Computed values

## Ru(0001) (clean surface), C atom (in CH3; bonded to 3 H, and to 3 Ru of the surface) of the adsorbed product of the step NMe2* → NMe* + CH3* (earlier: NMe2 is adsorbed alone), surface coverage 0.99 nm⁻²
r²SCAN on r²SCAN+rVV10 geometries results
remark: the product may have lower forms
C Bader charge (ground state): -0.39 e
Bader charge on C in the core-hole state, including the charge of the hole: -1.20 e
gain in QTAIM electron population of the adsorbate due to the core hole (exaggerates the charge transfer): 0.69

## dried non-crystalline SiO2 with strained, surface-exposed Si and free OH at an areal density of 1.4 nm⁻², C atom (bonded to 2 H and 2 C; C-C 1.51 to 1.53 Å) of intact adsorbed BuOH, surface coverage 0.69 nm⁻²
r²SCAN on r²SCAN+rVV10 geometries results
remark: one small patch, and a learned potential made the glass; the surface is metastable, as it has a lower form
C Bader charge (ground state): 0.01 e
Bader charge on C in the core-hole state, including the charge of the hole: -1.06 e
gain in QTAIM electron population of the adsorbate due to the core hole (exaggerates the charge transfer): 0.08

## OH-terminated m-HfO2(-111) (terminal OH: 2.3 nm⁻², bridging OH: 2.3 nm⁻²), C atom (in C4H10O3P; bonded to 2 H, C and P) of reacted BuPO3H2 (split into C4H10O3P (on Hf) and H (on O)), surface coverage 0.76 nm⁻²
r²SCAN on r²SCAN+rVV10 geometries results
remark: other products may be lower
C Bader charge (ground state): -0.65 e
Bader charge on C in the core-hole state, including the charge of the hole: -1.37 e
gain in QTAIM electron population of the adsorbate due to the core hole (exaggerates the charge transfer): 0.13

## Mo(110) (clean surface), C atom (in C4H10Ga; bonded to 3 H and C; C-C 1.52 Å) of reacted GaEt3 (split into C4H10Ga (on Mo) and C2H5 (on Mo)), surface coverage 0.89 nm⁻²
r²SCAN on r²SCAN+rVV10 geometries results
remark: other products may be lower
C Bader charge (ground state): 0.03 e
Bader charge on C in the core-hole state, including the charge of the hole: -1.10 e
gain in QTAIM electron population of the adsorbate due to the core hole (exaggerates the charge transfer): 0.63

## clean Si(100)-p(2×2) with buckled dimers, C atom (in CH3; bonded to 3 H, and to Si of the surface) of reacted BMe3 (split into C2H6B (on Si) and CH3 (on Si)), surface coverage 0.85 nm⁻²
r²SCAN on r²SCAN+rVV10 geometries results
remark: other products may be lower
C Bader charge (ground state): -0.57 e
Bader charge on C in the core-hole state, including the charge of the hole: -1.39 e
gain in QTAIM electron population of the adsorbate due to the core hole (exaggerates the charge transfer): 0.24

## CoSi2(111) (bare, Si-Co-Si termination), C atom (bonded to 3 H and C; one of 4 alike) of intact adsorbed Si(OEt)4, surface coverage 0.91 nm⁻²
r²SCAN on r²SCAN+rVV10 geometries results
C Bader charge (ground state): 0.05 e
peak-to-peak variation of the initial-state carbon 1s shift among like atoms: 0.24 eV

## a-Si3N4 with 4.3 NH2/nm² and 4.3 NH/nm², C atom (in a molecule with no bond to the surface; bonded to H and 2 O) of intact adsorbed HCOOH, surface coverage 0.86 nm⁻²
r²SCAN on r²SCAN+rVV10 geometries results
remark: one small patch, and a learned potential made the glass; the surface is metastable, as it has a lower form
C Bader charge (ground state): 1.64 e

## am-Al2O3 with a surface OH concentration of 7.2 per nm², C atom (in C12H33HfN4; bonded to 3 H and C; 1.1 Å above the adsorbate-free surface's top heavy atom) of reacted Hf(NEtMe)4 (turned into C12H33HfN4 (with H from the slab, on O)), surface coverage 0.45 nm⁻²
r²SCAN on r²SCAN+rVV10 geometries results
remark: one small patch, and a learned potential made the glass; the surface is metastable, as it has a lower form; other products may be lower
C Bader charge (ground state): 0.01 e
Bader charge on C in the core-hole state, including the charge of the hole: -1.13 e
gain in QTAIM electron population of the adsorbate due to the core hole (exaggerates the charge transfer): 0.07

## clean (010)-oriented NiSi surface (Pnma convention, b shorter than a and c), C atom (in C3H10AlN; bonded to 3 H and N; one of 3 alike) of reacted AlH3(NMe3) (split into C3H11AlN (on Ni and Si) and H (on Si)), surface coverage 0.89 nm⁻²
r²SCAN on r²SCAN+rVV10 geometries results
remark: the thin slab distorts; the surface is metastable, as it has a lower form; other products may be lower; the hole is probably overscreened in this small cell
Bader charge on C in the core-hole state, including the charge of the hole: -0.84 e
gain in QTAIM electron population of the adsorbate due to the core hole (exaggerates the charge transfer): 0.51

## 4H-CSi, fluorine–nitrogen defect pair (F_C–N_C), 4H, q = 0, sites: C (4 Si at 1.89 Å) and C (4 Si at 1.88–1.90 Å)
r2SCAN results
Bader charge on a single C atom at 3.6 Å from the defect centre: -2.67 e
Bader charge on a single C atom at 3.9 Å from the defect centre: -2.75 e
Bader charge on a single C atom at 4.4 Å from the defect centre: -2.74 e
Bader charge on a single C atom at 4.5 Å from the defect centre: -2.74 e
Bader charge on a single C atom at 4.6 Å from the defect centre: -2.66 e

## (111) surface of TiN with a full oxygen overlayer where the next nitrogen layer would lie and hydrogen on every third oxygen atom, C atom (in C7H18NSi, which has no bond to the surface; bonded to 2 H and 2 C; one of 2 alike) of reacted trimethyl(pyrrolidino)silane (turned into C7H18NSi (with H from the slab, with no bond to the surface)), surface coverage 1.08 nm⁻²
r²SCAN on r²SCAN+rVV10 geometries results
remark: an idealized termination; other products may be lower; the hole is probably overscreened in this small cell; a charge-transfer final state, so the main line may lie higher
Bader charge on C in the core-hole state, including the charge of the hole: -1.09 e
gain in QTAIM electron population of the adsorbate due to the core hole (exaggerates the charge transfer): 0.60

## Ir(111) (clean surface), C atom (bonded to 3 H and C) of intact adsorbed BuSH, surface coverage 0.98 nm⁻²
r²SCAN on r²SCAN+rVV10 geometries results
C Bader charge (ground state): 0.09 e
Bader charge on C in the core-hole state, including the charge of the hole: -1.11 e
gain in QTAIM electron population of the adsorbate due to the core hole (exaggerates the charge transfer): 0.34